DFT results

r2SCAN ΔSCF on r2SCAN+rVV10 geometries predicts that an N atom (in C7H13N2Zr; bonded to 2 C and Zr; accepting an H bond from N) of the adsorbed product of the step N-Zr(C5H5)(NMe2)2* + NH3 → N-Zr(C5H5)(NH2)(NMe2)* + HNMe2 (earlier: ZrCp(NMe2)3 binds at N-H and loses NMe2 as HNMe2) on β-Si3N4 (0001) with surface densities of 6.0 nm⁻² for NH2 and 6.0 nm⁻² for NH (coverage 0.67 × 10¹⁴ cm⁻²) (remark: not checked against measurements; the product may have lower forms) has a nitrogen 1s binding energy minus that of nitrogen bonded to 2 carbon atoms and one zirconium atom in gaseous ZrCp(NMe2)3 of -1.16 eV, an initial-state part of the N 1s shift (relative to N bonded to 2 C and Zr in gaseous ZrCp(NMe2)3) of -0.42 eV and a final-state (screening) part of the N 1s shift (relative to N bonded to 2 C and Zr in gaseous ZrCp(NMe2)3) of -0.74 eV.

PBEsol ΔSCF on r2SCAN+rVV10 geometries predicts that an N atom (in C6H16HfN2; bonded to 2 C and Hf) of reacted Hf(NEtMe)4 (split into C6H16HfN2 (on O and Si) and 2 × C3H8N (on Si)) on dried amorphous SiO2, with strained, exposed Si and 1.4 free OH per nm² (coverage 0.69 per nm²) (remark: not checked against measurements; one small patch, and a learned potential made the glass; the surface is metastable, as it has a lower form; other products may be lower) has a N 1s core-level shift relative to N bonded to 2 C and one Hf in gas-phase Hf(NEtMe)4 of 0.46 eV.

HSE06 ΔSCF on r2SCAN+rVV10 geometries gives an N atom (in C9H17HfN2O3; bonded to 2 C and Hf, and to Hf of the surface; one of 2 alike) of the adsorbed product of the step O-Hf(C5H5)(NMe2)2* + O3 → O-Hf(C5H5)(NMe2)(NMeCH2-OOOH)* (earlier: HfCp(NMe2)3 binds at O-H and loses NMe2 as HNMe2) on OH-terminated m-HfO2(-111) (terminal OH: 2.3 nm⁻², bridging OH: 2.3 nm⁻²) (coverage 0.76 × 10¹⁴ cm⁻²) (remark: not checked against measurements; the product may have lower forms) a shift in N 1s core-electron binding energy (CEBE) from N coordinated to 2 C and one Hf in an isolated HfCp(NMe2)3 molecule of 0.29 eV.

r2SCAN ΔSCF predicts that a Cl_N center in wurtzite AlN (P6_3mc) (charge 0, atom: N with 5 Al at 1.96 to 2.06 Å, 4.2 Å from the defect) (remark: such values missed their lab check) has a N 1s binding energy shift with respect to the pristine bulk of 0.84 eV, an initial-state component of the nitrogen 1s XPS chemical shift, referenced to the defect-free host of 0.97 eV and a final-state contribution to the N 1s core-level shift relative to the perfect crystal of -0.13 eV.

r2SCAN ΔSCF on r2SCAN+rVV10 geometries predicts that an N atom (bonded to H, C and N) of intact adsorbed 1,2,4-triazole on Ru(0001) surface with a monolayer of hydrogen adsorbed at fcc hollow sites (coverage 0.99 × 10¹⁴ cm⁻²) (remark: not checked against measurements) has a core-level N 1s binding-energy shift (relative to N bonded to H, C and N in gaseous triazole, after adding the adsorbate-free surface's work function) of -1.32 eV, an initial-state part of the N 1s shift (relative to N bonded to H, C and N in gaseous triazole, after adding the adsorbate-free surface's work function) of 1.07 eV and a final-state (screening) part of the N 1s shift (relative to N bonded to H, C and N in gaseous triazole, after adding the adsorbate-free surface's work function) of -2.39 eV.

HSE06 ΔSCF on r2SCAN geometries gives a Bi_Si center in sinoite (Si2N2O) (charge +1, atom: N with 2 Si at 1.73 Å and 1 Bi at 2.03 Å, 2.0 Å from the defect) (remark: such values missed their lab check) a N 1s binding energy shift with respect to the pristine bulk of 1.00 eV.

HSE06 ΔSCF predicts that an N atom (bonded to 1 H at 1.03 Å, 2 Si at 1.84 to 2.10 Å and 1 Ga at 2.03 Å; 3.4 Å from the defect's centre; 1.4 Å into the amorphous Si3N4 from the interface at the Ga face (0001) of GaN) at a Ga dangling bond (backed by three N) (charge -1; 0.5 Å into the GaN from the interface at the Ga face (0001) of GaN) in a stack of Si3N4 on the polar faces of GaN (remark: atoms' shifts narrowly missed their lab check; one small model of the interface; the defect has rebonded away from its first site) has a ΔEB(N 1s) relative to the same atom in the defect-free system of -1.11 eV.